Task: estimate the r²SCAN result for cubic LiScAuAl(110) (F-43m, cubic) (4.5 Å thick film).
Answer: average nearest-neighbor distance 2.614 angstrom, slab thickness d between the centres of the outermost atoms 3.255 angstrom and minimum interatomic distance 2.503 angstrom

Q: What does RS-DDH give for Y substituting for Bi (site 2 of 2) in SrBi2O4 (C2/m) (1 in 8)?
A: The calculated maximum gap around the Fermi energy is 4.093 eV and the calculated energy separation between the highest filled and lowest empty states is 4.093 eV.

Task: estimate the GGA-PBEsol result for orthorhombic Ca2MgPAs (Cmc21, orthorhombic).
Answer: E_form -1.08 eV/atom

Q: What does LDA give for a neutral Ni vacancy in MoNiCu (P-6m2) (36-atom cell, from the pure elements) (remark: doubtful: it includes the strain energy of another functional's geometry)?
A: The formation enthalpy is 2.53 eV.

Task: estimate the HSE result for the (101) surface of Ba3Lu2O6 (I4/mmm) (12.6 Å film).
Answer: valence band maximum below the vacuum level 4.94 eV

Q: What does r²SCAN give for the point defect Rh_Ga⁰ in tetragonal RhPdZnGa (P4mm, tetragonal) (32-atom supercell)?
A: The DOS within ~0.4 eV of E_F is 0.341 states/eV per atom.

Task: estimate the HISS result for monoclinic Bi2AsS2(010) (C2/m, monoclinic) (6.1 Å thick film).
Answer: calculated energy band gap 1.16 eV

Task: estimate the rev-vdW-DF2+U result for a slab model of the (001) surface of DyTiGe (thickness ≈ 8 Å, Sc substituted for the outermost Dy).
Answer: E_vac − E_F 3.53 eV

Task: estimate the LDA result for the point defect H_i⁰ in tetragonal Ta3Mo2 (I4/mmm, tetragonal) (supercell of 25 atoms, under molybdenum-rich conditions) (remark: doubtful: it includes the strain energy of another functional's geometry).
Answer: formation enthalpy -0.65 eV

Q: What does r²SCAN give for Ca2Cu3O5 (Cmmm)?
A: The DOS within ~0.2 eV of E_F is 0.294 states/eV per atom.

Q: What does HSE06+D3(BJ) give for triclinic Se3S (P1, triclinic) (remark: doubtful: it includes the strain energy of another functional's geometry)?
A: The enthalpy of mixing ΔH_mix with respect to pure C2221 selenium and C2221 sulfur is 19.97 meV per atom.

Task: estimate the GGA-PBEsol result for BaSiGe (P2/c).
Answer: DOS within ~0.4 eV of E_F 0.282 states/eV per atom